* MgAu2Al [P63/mmc]: DFT (r2SCAN) (remark: metallic, and in good metals electrons carry most of the heat) electronic thermal conductivity by Wiedemann Franz at 300 K 130 W/(m K), bulk over shear modulus 2.29, longitudinal sound speed 4.14 km/s, transverse sound speed 2.18 km/s, mean sound speed 2.43 km/s, Debye temperature 277 K, minimum lattice thermal conductivity 0.69 W/(m K)
* Sr2AgCl6 [P21/c]: r2SCAN+rVV10 nearest neighbours (Ag–Cl) 2.44 Å, nearest neighbours (Sr–Cl) 2.93 Å
* C10H10F2N2O4 [P21]: r2SCAN+rVV10 shifted to the HSE06 gap onset of direct absorption at 1 per μm 4.96 eV, theoretical onset above band gap 0.04 eV, onset of direct absorption at 10 per μm 4.96 eV, direct absorption at 589 nm 0.00 per μm, efficiency of an ideal solar cell 0.5 μm thick by direct absorption 0.0 %
* Lu2WO6 [P2/c]: DFT (r2SCAN) distance to the next valence band 0.00 eV